Q: What does transition-state theory on optB88-vdW//r2SCAN+rVV10 give for the reaction O-[C3H9Si]* + Y(MeCp)3 → O-Y(MeCp)2* + [C3H9Si]MeCp (Y(MeCp)3 = tris(methylcyclopentadienyl)yttrium) at a full inhibitor layer of (dimethylamino)trimethylsilane (bound by SiMe3(NMe2) + H* → SiC3H9* + C2H7N; 2.8 per nm²) on amorphous SiO2 with 4.1 OH per nm² (1.45 nm² cell, gas at 10 Pa) (remark: not checked against measurements; a higher saddle may lie on the way; one patch of a glass that a learned potential made; the slab has a lower form; with estimated vibrations)?
A: The log10[k(250 °C)/s⁻¹] for the adsorbed precursor state reacting is -22.4.

Task: estimate the transition-state theory on optB88-vdW//r2SCAN+rVV10 result for the reaction MoCl5 → MoCl4* + Cl* at a full inhibitor layer of diethyl disulfide (bound by Et2S2 → 2 C2H5S*; 2.8 per nm²) on bare TiN(100) (1.78 nm² cell, gas at 10 Pa) (remark: not checked against measurements; from a constrained structure, not a true saddle; its electronic state is in doubt; other bonds change too; the adsorbed precursor is ionized, so this holds only at about one per cell; the product can fall back, so it assumes a further step that takes 1 s; the top may be a constrained point on the way into the layer; with estimated vibrations).
Answer: log10 of the net rate per site in s⁻¹ at 250 °C, for this reaction in the absence of competing ones 0.5, log10 of the net rate per site in s⁻¹ at 400 °C, for this reaction in the absence of competing ones -2.8 and log10 of the net rate per site in s⁻¹ at 550 °C, for this reaction in the absence of competing ones -5.0

Task: estimate the transition-state theory on HSE06-D3(BJ)//r2SCAN+rVV10 result for the reaction F* + Hf(NEtMe)4 → NEtMe* + HfF(NEtMe)3 (Hf(NEtMe)4 = tetrakis(ethylmethylamido)hafnium) on amorphous HfO2 with 6.7 F per nm² (1.19 nm² cell, gas at 10 Pa) (remark: r2SCAN+rVV10 missed its lab check on sticking probabilities; a higher saddle may lie on the way; crowded by its periodic images; one patch of a glass that a learned potential made; the product can fall back, so it assumes a further step that takes 1 s; the slab has a lower form).
Answer: log10 of the net rate per site in s⁻¹ at 150 °C, for this reaction in the absence of competing ones -5.0, log10 of the net rate per site in s⁻¹ at 250 °C, for this reaction in the absence of competing ones -1.1, log10 of the net rate per site in s⁻¹ at 350 °C, for this reaction in the absence of competing ones 2.6 and log10 of the net rate per site in s⁻¹ at 450 °C, for this reaction in the absence of competing ones 3.9

Q: What does transition-state theory on rev-vdW-DF2//r2SCAN+rVV10 give for the reaction MoCl5 → MoCl4* + Cl* at a full inhibitor layer of FC6H4NH2 (bound by FC6H4NH2 → C6H5NF* + ½ H2; 2.7 per nm²), less one molecule per cell, on bare W(110) slab (1.48 nm² cell, gas at 10 Pa) (remark: not checked against measurements; the inhibitors move aside, over an unknown barrier; with estimated vibrations)?
A: The log10 of the net rate per site in s⁻¹ at 250 °C, for this reaction in the absence of competing ones is 4.1, the log10 of the net rate per site in s⁻¹ at 400 °C, for this reaction in the absence of competing ones is 4.1 and the log10 of the net rate per site in s⁻¹ at 550 °C, for this reaction in the absence of competing ones is 4.0.